Simulation summary

formula, functional, CBO (second layer − the first layer) [eV], VBO (first layer − the second layer) [eV], computed E_g(first layer) [eV], computed E_g(second layer) [eV]
"CdS0.375Se0.625–Cd0.1875Mg0.8125Se0.75Te0.25 heterointerface, strained to GaSb (001)", HSE06 + SOC, 1.017, -0.007, 1.541, 2.551